Computed values

r²SCAN run on Ni3B (space group Pnma), at 12 GPa finished: density of states within about 0.4 eV of the Fermi level = 0.783 states/eV per atom
PBE run on As2Co2IrNi (space group P-62m), -2% biaxial strain in the (0001) plane (remark: doubtful) finished: density of states within about 0.4 eV of the Fermi level = 0.912 states/eV per atom, spin polarisation near the Fermi level = -50.89 %
LAK run on AuCu2Ni6Sn3 (space group P-3m1), +2% biaxial strain in the (0001) plane finished: density of states within about 0.4 eV of the Fermi level = 0.570 states/eV per atom, energy relative to the unstrained cell = 9.308 meV/atom, mean in-plane stress, positive in tension = 4.982 GPa
PBEsol run on Co6Ge6Ti (space group P6/mmm), -1.2% biaxial strain in the (11-20) plane finished: density of states within about 0.4 eV of the Fermi level = 0.751 states/eV per atom, energy relative to the unstrained cell = 5.258 meV/atom, mean in-plane stress, positive in tension = -5.429 GPa
PBE run on C6Nb5Ta (space group P-6), -2% biaxial strain in the (0001) plane (remark: doubtful: the cell's symmetry or starting geometry may have kept it from a lower structure) finished: density of states within about 0.4 eV of the Fermi level = 0.544 states/eV per atom
PBE run on Tl6Sb5Bi (space group P-4m2), -3% uniaxial strain along [100], other dimensions held finished: density of states within about 0.4 eV of the Fermi level = 0.208 states/eV per atom, energy relative to the unstrained cell = 5.014 meV/atom, uniaxial stress, positive in tension = -1.388 GPa
vdW-DF-C09 run on C5Ge3Hf4Pb4 (space group P3m1) finished: density of states within about 0.4 eV of the Fermi level = 0.421 states/eV per atom
PBEsol run on MoN2Ti (space group P-6), +0.8% biaxial strain in the (0001) plane finished: density of states within about 0.4 eV of the Fermi level = 0.297 states/eV per atom, energy relative to the unstrained cell = 2.387 meV/atom, mean in-plane stress, positive in tension = 4.922 GPa
PBEsol run on TaMoSe4 (space group P-3m1) finished: density of states within about 0.4 eV of the Fermi level = 0.353 states/eV per atom
PBEsol run on AlMn8Nb3 (space group P3m1) finished: density of states within about 0.4 eV of the Fermi level = 1.242 states/eV per atom, spin polarisation near the Fermi level = 1.23 %, largest spin moment on one atom = 0.926 μB
PBEsol run on orthorhombic ditungsten carbide, +1.6% uniaxial strain along [001] finished: density of states within about 0.4 eV of the Fermi level = 0.472 states/eV per atom, energy relative to the unstrained cell = 3.941 meV/atom, uniaxial stress, positive in tension = 6.635 GPa
PBEsol run on MnNd2O4 (space group Fmmm) finished: density of states within about 0.4 eV of the Fermi level = 1.593 states/eV per atom, largest spin moment on one atom = 3.069 μB
PBEsol run on F6LiMnV (space group P42nm) finished: density of states within about 0.4 eV of the Fermi level = 0.449 states/eV per atom, spin polarisation near the Fermi level = 100 %, largest spin moment on one atom = 4.056 μB
PBEsol run on C2GePb3 (space group P3m1) finished: density of states within about 0.4 eV of the Fermi level = 0.244 states/eV per atom
PBEsol run on CN6Ti7 (space group R-3m) finished: density of states within about 0.4 eV of the Fermi level = 0.377 states/eV per atom
r²SCAN run on Al3C5Ti3 (space group P63/mmc), +2% biaxial strain in the (0001) plane finished: density of states within about 0.4 eV of the Fermi level = 0.132 states/eV per atom, energy relative to the unstrained cell = 13.71 meV/atom, mean in-plane stress, positive in tension = 10.05 GPa
LDA run on ZnC2S4 (space group P21/c), -1% uniaxial strain along [001] finished: density of states within about 0.4 eV of the Fermi level = 0.252 states/eV per atom
PBEsol run on BaGe3O9Sr2 (space group P4/mmm), +4.5% biaxial strain in the (110) plane finished: density of states within about 0.4 eV of the Fermi level = 0.204 states/eV per atom, energy relative to the unstrained cell = 48.86 meV/atom, mean in-plane stress, positive in tension = 14.20 GPa
PBEsol run on As3Cr2Hg4I3 (space group Pm), spins ferromagnetic finished: density of states within about 0.4 eV of the Fermi level = 0.242 states/eV per atom, spin polarisation near the Fermi level = 69.80 %, largest spin moment on one atom = 3.774 μB
PBE run on CaMnO4Sn (space group Imma), +3% uniaxial strain along [100] (remark: doubtful) finished: density of states within about 0.4 eV of the Fermi level = 0.095 states/eV per atom, spin polarisation near the Fermi level = 62.13 %
BLYP run on O8RuTaTi2 (space group Pmmm) finished: density of states within about 0.4 eV of the Fermi level = 0.385 states/eV per atom, spin polarisation near the Fermi level = -36.89 %, largest spin moment on one atom = 0.855 μB
PBEsol run on ZrTi3Nb2N6 (space group P4/mmm) finished: density of states within about 0.4 eV of the Fermi level = 0.429 states/eV per atom
PBEsol run on Ta3NbTi2C6 (space group C2) finished: density of states within about 0.4 eV of the Fermi level = 0.316 states/eV per atom
AM05 run on Al2C4Mo3Ti3 (space group P-3m1) (remark: doubtful: the average over energy may be far from the value at the Fermi level itself, and can even change the other way) finished: density of states within about 0.4 eV of the Fermi level = 0.450 states/eV per atom